Computed values

- InGaAlAs3, (010) film, about 10 Å thick ({100} on the underlying tetragonal axes), with P for the outermost As: GGA-PBE E<sub>vac</sub> − E<sub>VBM</sub> 5.10 eV
- orthorhombic Li<sub>2</sub>NiO<sub>2</sub>: PBE0 theoretical largest eigenvalue gap in the neighborhood of the Fermi level 4.592 eV, theoretical occupied-unoccupied gap 4.592 eV
- NiCuAl<sub>4</sub> (P3m1, No. 156), Hg<sub>Al</sub> defect (next to 3 Ni), 1 in every 16 substituted: DFT-LDA (remark: doubtful: it includes the strain energy of another functional's geometry) substitution energy E<sub>sub</sub> 0.86 eV
- W<sub>2</sub>MoSi<sub>6</sub> (Immm, No. 71): GGA-PBE length of lattice vector a 3.225 angstrom, unit-cell edge length b 7.868 angstrom, unit cell dimension c 9.682 angstrom, density ρ 8.545 g/cm3, average distance from each atom to its closest neighbor 2.608 angstrom, minimum atomic pair distance r<sub>min</sub> 2.597 angstrom
- ordered Mg<sub>0.25</sub>Zn<sub>0.75</sub>O (R-3m, No. 166), (11-20)-oriented surface, t<sub>film</sub> = 6.1 Å: GGA-PBE EA 4.58 eV
- PtTe (R-3m, No. 166), (10-11)-oriented surface, t<sub>film</sub> = 13.5 Å: GGA-PBEsol electron work function 4.80 eV
- Sb2SeTe2 (R3m), sheet, 1 layer: rev-vdW-DF2 electron effective mass 0.10 mₑ
- MnNi2, (110) film, about 8 Å thick: GGA-PBE density of states within about 0.2 eV of the Fermi energy 1.116 states/eV per atom, DOS spin polarization near E<sub>F</sub> -22.85 %, largest single-site spin moment (m<sub>max</sub>) 3.881 Bohr magnetons
- ZnGeCSe (I2<sub>1</sub>2<sub>1</sub>2<sub>1</sub>, No. 24), neutral Cu<sub>i</sub> defect, 32-atom supercell, referenced to the pure elements: PW91 (remark: doubtful: it includes the strain energy of another functional's geometry) E<sub>f</sub> 2.13 eV
- Ga<sub>2</sub>AlAs<sub>3</sub> (Imm2, No. 44), (100)-oriented surface, t<sub>film</sub> = 4.1 Å: PBEsol+D3(BJ) EA 3.56 eV
- Ta2VN3 (P3), Ti substituting for Ta (site 2 of 4), 25% Ti: DFT-LDA density of states within about 0.4 eV of the Fermi energy 0.185 states/eV per atom
- LiBi<sub>2</sub> (Cmcm, No. 63), (010)-oriented surface, t<sub>film</sub> = 22.9 Å: GGA-PBEsol average distance from each atom to its closest neighbor 3.143 angstrom, extent of the slab's atomic coordinates along the surface normal 21.16 angstrom, minimum atomic pair distance r<sub>min</sub> 3.055 angstrom